Calculated properties

| Compound | Symmetry | System | Method | Remark | Result |
|---|---|---|---|---|---|
| α-Al$_2$O$_3$ | R$\bar{3}$c | Si$_{Al}$-C$_{O}$, charge +1, spin 1, about C1 symmetry, nucleus: Al with 5 O at 1.83 to 2.03 Å and 1 C at 2.14 Å, 2.14 Å from the atom with the most spin | DFT-HSE06 | - | ²⁷Al C$_Q$ 3.28 MHz; EFG asymmetry parameter η 0.88; net spin within the atom's Voronoi cell 0.038 electrons; s-orbital spin population in the atom's PAW sphere 0.004 electrons; l = 1 component of the spin population in the atom's PAW sphere 0.011 electrons; d-orbital spin population in the atom's PAW sphere 0.008 electrons |
| (111) surface of SrF$_2$ | - | reaction Sr* + 2 F* + 2 Ga(NMe2)3(g) → Sr vacancy + Sr(NMe2)2(g) + 2 GaF(NMe2)2(g) at a top Sr atom (originally bonded to 7 F), simulation cell with a 1.29 nm² cross-section parallel to the surface | HSE06-D3(BJ)//r²SCAN+rVV10 | r2SCAN+rVV10 missed its lab check on which materials etch | energy change of the overall reaction per etched atom 8.56 eV |
| elementary step AlH(CH3)2Cl* + RuCl3* → Ru(CH3)Cl3* + AlH(CH3)Cl* on Al/Ru-terminated RuAl(110) | - | - | harmonic transition-state theory on optB88-vdW//rev-vdW-DF2 | the same calculation in rev-vdW-DF2 missed its lab check on barriers; only an estimate, as no saddle converged | lg(k$_f$/s⁻¹) at 200 °C, site-normalised, unit coverages 9.7; lg(k$_f$/s⁻¹) at 300 °C, site-normalised, unit coverages 10.3; lg(k$_f$/s⁻¹) at 400 °C, site-normalised, unit coverages 10.7; base-10 logarithm of the per-site reverse rate constant in s⁻¹ at 300 °C and unit coverages -0.1 |
| β-Si3N4(0001) with 6.0 NH2 and 6.0 NH per nm² | - | reaction N-H* + BMe3 → N-BMe2* + CH4 (first ligand exchange), 1.50 nm² cell | transition-state theory on HSE06-D3(BJ)//r²SCAN+rVV10 | r2SCAN+rVV10 missed its lab check on barriers | log10 of the rate constant (s⁻¹) for reaction from the adsorbed state at 300 °C 0.6; log10 of the rate constant (s⁻¹) for reaction from the adsorbed state at 400 °C 2.5 |
| clean Y$_2$O$_3$(111) surface of the bixbyite phase | - | reaction Y* + 3 HCl(g) + 2 THF(g) → Y vacancy holding 3 H + YCl3(THF)2(g) at a top Y atom (originally bonded to 5 O), simulation cell with a 1.94 nm² cross-section parallel to the surface | rev-vdW-DF2//r²SCAN+rVV10 | not checked against measurements | energy change of the overall reaction per etched atom -2.70 eV |
| amorphous In-Zn-O with In:Zn = 2:1 | - | In atom (bonded to 5 O; 3.92 Å from the defect) at an O vacancy holding two H (charge +2; as one H on metal and a hydroxyl; the missing O was bonded to 4 In; nearest metals In at 1.9 Å, In at 2.4 Å, In at 2.5 Å, In at 2.9 Å and Zn at 3.5 Å) | HSE06 on r²SCAN geometries | such values missed their lab check, which had only other elements; a learned potential made the glass | ¹¹⁵In NMR quadrupolar coupling parameter C_Q 369 MHz |
| zinc-blende Ge$_{0.5}$Si$_{0.5}$ | - | S$_{Ge}$ defect, ordered structure, neutral charge state, defect concentration 1×10²⁰ cm⁻³ | r²SCAN + T-matrix and Boltzmann transport | this method missed its lab check; rough, as its electronic state depends on the k-points; the real, disordered material conducts heat much less well; rough, as a distortion around the defect is nearly unstable; sensitive to a small gap between the defect's levels | mean inverse phonon lifetime at 0.5 THz from defect-induced force-constant changes alone 1.9 ns⁻¹; mean inverse phonon lifetime at 1 THz from defect-induced force-constant changes alone 140 ns⁻¹; mean inverse phonon lifetime at 1.5 THz from defect-induced force-constant changes alone 310 ns⁻¹; mean inverse phonon lifetime at 2 THz from defect-induced force-constant changes alone 110 ns⁻¹; mean inverse phonon lifetime at 3 THz from defect-induced force-constant changes alone 95 ns⁻¹; mean inverse phonon lifetime at 4 THz from defect-induced force-constant changes alone 89 ns⁻¹ |
| CHNH$_2$(ads) → CNH$_2$(ads) + H(ads) on the Pt(111) surface | - | - | r²SCAN+rVV10//rev-vdW-DF2 | not checked against measurements | reaction energy with each species adsorbed separately -0.45 eV |
| HF$_2$⁻-induced cleavage of the Si-C bond of Si(OH)$_3$-C$_2$H$_5$ in water (cluster model of an as-deposited or plasma-treated low-k film) | - | microsolvated by 3 extra waters, 1 mol/L etchant, associative route | r²SCAN-D4/SMD//B3LYP-D4 | this method missed its lab check; the change with temperature is unreliable | log10 of the Eyring rate constant per bond (s⁻¹) at 80 °C and 1 M etchant -9.5 |
| O interstitial near the interfaces of HfO$_2$ on SiO$_2$ on Si(110) | - | SiO$_2$/Si(110) interface 1 (upper Si face), 0.7 Å into the a-SiO$_2$, bound to 2 Si in the 0 charge state and 2 Si in the -2 state | DFT-HSE06 | one site in one model; a metastable level; its rebonding leaves an atom further out short of a bond; its depth differs with its charge; this method missed its lab check | E − E$_v$ of Si for the vertical -1 → -2 transition 1.40 eV; E$_{relax}$ after vertical transition (-1 → -2) 0.31 eV; E − E$_v$ of Si for the vertical -2 → -1 transition 0.86 eV; E$_{relax}$ after vertical transition (-2 → -1) 0.23 eV; offset ΔQ of the potential energy minima in the configuration coordinate diagram, -1/-2 2.4 amu^½ Å |
| amorphous multicomponent oxide with In, Ga and Zn cations in a mole ratio of 3:1:2 | - | In atom (bonded to 6 O; 3.05 Å from the defect) at an O vacancy with one H 3.6 Å away (charge -1; as H on metal; the missing O was bonded to 3 In and 1 Ga; the metals nearest to the vacant site are Zn at 1.5 Å, Ga at 1.6 Å, In at 2.5 Å, Zn at 2.8 Å and Zn at 3.5 Å) | DFT-r2SCAN | not checked against measurements; a learned potential made the glass; it may ionize in a larger cell; metals trap two of the electrons, and in HSE06 such forms are almost never as stable as charge +1; without the cell's charged background, about 0.2 eV higher per unit of positive charge; with the core hole its sign may differ | In 1s binding energy shift without final-state effects, relative to the In average in the defect-free film -0.17 eV; initial-state contribution to the In 1s binding energy shift, referenced to the same atom with no defect present -0.24 eV |
| one Ir atom filling a monovacancy 4.2 Å beneath the Ru(0001) surface | - | - | BEEF-vdW on rescaled rev-vdW-DF2 geometries | the same calculation in rev-vdW-DF2 missed its lab check on pure metals | substitution energy E$_{sub}$ (Ir on the Ru site, elemental solid reference states) -0.22 eV |